Simulation summary

| compound | space group | method | result | observed |
|---|---|---|---|---|
| O6SbTaTi | P-1 | r2SCAN shifted to the HSE06 gap | refractive index n at 15° from [100] (λ = 589 nm) 2.33; RI at 589 nm (28° from the c axis) 2.36; n (λ = 589 nm, E at 32° to b) 2.45 | - |
| C14H20CoSi2 | P21 | r2SCAN+rVV10 shifted to the HSE06 gap | RI at 589 nm (along b) 1.78; RI at 589 nm (10° from the c axis) 1.78; refractive index at 589 nm nearly normal to the bc plane 1.79 | - |
| sodium neptunium plutonium sulfide (Na4Np3PuS8) | R-3m | r2SCAN shifted to the HSE06 gap | ordinary index no at 589 nm (E ⊥ c) 2.77; RI at 589 nm (along c) 2.29 | - |
| AcGeO4Rb | P21/m | r2SCAN shifted to the HSE06 gap | RI at 589 nm (along b) 1.71; refractive index at 589 nm nearly normal to the ab plane 1.71; refractive index n at 4° from [100] (λ = 589 nm) 1.76 | - |
| C18H12F4I2N2 | P-1 | r2SCAN+rVV10 shifted to the HSE06 gap | refractive index n at 43° from [100] (λ = 589 nm) 1.57; RI at 589 nm (49° from the c axis) 1.87; refractive index n at 47° from [100] (λ = 589 nm) 2.13 | - |
| HO2Pm | P21/m | r2SCAN shifted to the HSE06 gap | RI (λ = 589 nm, ⊥ ab plane) 1.85; RI at 589 nm (along b) 1.90; index of refraction along a at a wavelength of 589 nm 1.91 | - |
| NaBiSe2 | R-3m | r2SCAN shifted to the HSE06 gap with spin–orbit coupling | ordinary index no at 589 nm (E ⊥ c) 4.12; RI at 589 nm (along c) 3.62 | - |
| BiSAt | P21/m | r2SCAN shifted to the HSE06 gap with spin–orbit coupling | refractive index n at 17° from [100] (λ = 589 nm) 3.47; RI at 589 nm (along b) 3.61; RI at 589 nm (22° from the c axis) 3.61 | - |
| LBGO (LaGeBO5) | P31 | r2SCAN shifted to the HSE06 gap | ordinary index no at 589 nm (E ⊥ c) 1.81; RI at 589 nm (along c) 1.84 | LaGeBO5 (phase not stated): refractive index 1.8012 (single crystal, at 1152.4 nm, in the basal plane, 296 K, undoped), refractive index 1.8925 (single crystal, at 404.7 nm, along c, 296 K, undoped) |
| tin hexathiohypodiphosphate (Sn2P2S6) | C2/m | r2SCAN+rVV10 shifted to the HSE06 gap | refractive index at 589 nm nearly normal to the ab plane 2.63; RI at 589 nm (along b) 3.10; refractive index n at 8° from [100] (λ = 589 nm) 3.13 | Sn2P2S6 (Pc): refractive index 2.8 (single crystal, at 1313 nm) |
| C10H8Ag3ClN2O4S2 | C2/c | r2SCAN+rVV10 shifted to the HSE06 gap | RI at 589 nm (along c) 1.81; refractive index n at 589 nm for polarisation normal to (100) 2.12; RI at 589 nm (along b) 2.20 | - |
| Fr3ICl2 | P-3m1 | r2SCAN shifted to the HSE06 gap with spin–orbit coupling | ordinary index no at 589 nm (E ⊥ c) 1.70; RI at 589 nm (along c) 1.71 | - |